Calculated properties

LaYHgZn [F-43m] by PBEsol+SOC -> N(E) within ~0.2 eV of EF 1.310 states/eV per atom, mean Fermi velocity ⟨vF⟩ 2.185 10⁵ m/s, G_VRH 19.93 GPa, Young's modulus (Voigt–Reuss–Hill average) 54.04 GPa, single-crystal elastic constant C11 77.61 GPa, single-crystal elastic constant C12 55.03 GPa
Ga3AsSb2 [P3m1] by rSCAN -> N(E) within ~0.2 eV of EF 0.020 states/eV per atom
Sc3TiIr4 [P4/mmm] by HSE06 -> N(E) within ~0.2 eV of EF 0.286 states/eV per atom
V3S2Se4 [P-3m1] by optB88-vdW -> N(E) within ~0.2 eV of EF 0.481 states/eV per atom, spin polarization near EF 18.43 %, highest spin magnetic moment among all atomic sites 0.958 Bohr magnetons
SrNiCu2 [R3m] by LAK -> N(E) within ~0.2 eV of EF 0.449 states/eV per atom, mean Fermi velocity ⟨vF⟩ 5.525 10⁵ m/s
Ru3Si [Fm-3m] by HSE06 -> N(E) within ~0.2 eV of EF 0.389 states/eV per atom, spin polarization near EF 76.19 %, highest spin magnetic moment among all atomic sites 2.175 Bohr magnetons
AgAu [P4/nmm], on the lattice of AgIn by HSE03+SOC -> N(E) within ~0.2 eV of EF 0.285 states/eV per atom
MoRuIrO6 [P3m1], (0001) plane strained biaxially by -1% by mBEEF -> N(E) within ~0.2 eV of EF 0.272 states/eV per atom, spin polarization near EF 8.16 %, highest spin magnetic moment among all atomic sites 1.792 Bohr magnetons, E_strained − E_unstrained 3.634 meV per atom, average in-plane stress (tensile positive) -5.293 GPa
1T-MnSe2, (0001) plane strained biaxially by +0.75% by optB86b-vdW -> N(E) within ~0.2 eV of EF 0.622 states/eV per atom, mean Fermi velocity ⟨vF⟩ 2.776 10⁵ m/s, spin polarization near EF -26.38 %, highest spin magnetic moment among all atomic sites 2.816 Bohr magnetons, E_strained − E_unstrained 0.412 meV per atom, average in-plane stress (tensile positive) 0.431 GPa [expt.: unstrained MnSe2 (pyrite, Pa-3): ordered moment 5 μB (for Mn)]
RuRh4Al5 [P4/m] by LDA -> N(E) within ~0.2 eV of EF 0.163 states/eV per atom
Cd2OTe [I-42d] by optB88-vdW -> N(E) within ~0.2 eV of EF 0.138 states/eV per atom
HfTi2MoN4 [P3m1] by HSE06 -> N(E) within ~0.2 eV of EF 0.406 states/eV per atom
In2GaN2As [P3m1], applied [1-100]–[11-20] shear of +4.5% by LDA -> N(E) within ~0.2 eV of EF 0.093 states/eV per atom, E_strained − E_unstrained 5.946 meV per atom, shearing stress 2.333 GPa
SrCd2Al3 [P6/mmm] by MS2 -> N(E) within ~0.2 eV of EF 0.430 states/eV per atom
LaCu2P2 [P-3m1] by PBEsol -> N(E) within ~0.2 eV of EF 0.567 states/eV per atom, G_VRH 37.97 GPa, Young's modulus (Voigt–Reuss–Hill average) 101.9 GPa, single-crystal elastic constant C11 171.4 GPa, single-crystal elastic constant C12 66.18 GPa, single-crystal elastic constant C13 74.39 GPa
CV2 [P-3m1], +2.4% [11-20] uniaxial strain, lateral dimensions fixed by HISS -> N(E) within ~0.2 eV of EF 0.254 states/eV per atom, mean Fermi velocity ⟨vF⟩ 3.075 10⁵ m/s, E_strained − E_unstrained 8.676 meV per atom, axial stress under uniaxial loading (tensile positive) 10.97 GPa
Ta3W4Mo [Pmm2] by OFR2 -> N(E) within ~0.2 eV of EF 0.805 states/eV per atom
ZrAuZn4 [P6/mmm], +1.6% biaxial strain in the (11-20) plane by mBEEF -> N(E) within ~0.2 eV of EF 0.395 states/eV per atom
dhcp Pd [P63/mmc], uniaxial strain ∥ [11-20]: +0.8% by HSE06 -> N(E) within ~0.2 eV of EF 1.152 states/eV per atom, mean Fermi velocity ⟨vF⟩ 3.995 10⁵ m/s, E_strained − E_unstrained -13.44 meV per atom, axial stress under uniaxial loading (tensile positive) -4.759 GPa
TiZr4Zn3 [P4/mmm] by PBEsol -> N(E) within ~0.2 eV of EF 0.761 states/eV per atom
CoSn2 [I4/mcm] by AM05 -> N(E) within ~0.2 eV of EF 0.509 states/eV per atom
FeSb2 [I4/mcm] by HISS -> N(E) within ~0.2 eV of EF 0.342 states/eV per atom, spin polarization near EF 18.47 %, highest spin magnetic moment among all atomic sites 3.319 Bohr magnetons
MgIr3 [Imm2], at 3 GPa by HISS+SOC -> N(E) within ~0.2 eV of EF 0.358 states/eV per atom, mean Fermi velocity ⟨vF⟩ 6.545 10⁵ m/s
CrGa2Te4 [P-3m1] by r²SCAN -> N(E) within ~0.2 eV of EF 0.337 states/eV per atom, spin polarization near EF 58.15 %, highest spin magnetic moment among all atomic sites 3.736 Bohr magnetons
Mo4W3Al [Pmmm], with the lattice vectors of Ta4W3Al by r²SCAN -> N(E) within ~0.2 eV of EF 0.796 states/eV per atom
Ta2WGe2Si4 [C222] by PBEsol -> N(E) within ~0.2 eV of EF 0.239 states/eV per atom
PtRhCu6 [P4/mmm] by AM05 -> N(E) within ~0.2 eV of EF 0.678 states/eV per atom
BaPdSnSi2 [I4mm] by PBEsol -> N(E) within ~0.2 eV of EF 0.354 states/eV per atom
Ba-I, (001) plane strained biaxially by -1.5% by r2SCAN+D3(BJ)-ATM -> N(E) within ~0.2 eV of EF 1.233 states/eV per atom, mean Fermi velocity ⟨vF⟩ 4.051 10⁵ m/s, ħω_p (directional average) 3.052 eV, unscreened plasma energy in the basal plane 3.027 eV, c-axis unscreened plasma energy 3.100 eV, direction-averaged resistivity scaling figure of merit (ρ0λ) 23.65 10⁻¹⁶ Ω m²
V2WSi6 [C222] by HSE06 -> N(E) within ~0.2 eV of EF 0.259 states/eV per atom
ZnZr3 [Pmm2] by MS1 (remark: doubtful: the average over energy may be far from the value at the Fermi level itself, and can even change the other way) -> N(E) within ~0.2 eV of EF 1.052 states/eV per atom
LaNiIn2Si [Imm2], with the lattice vectors of LaPdIn2Si by PBEsol -> N(E) within ~0.2 eV of EF 0.296 states/eV per atom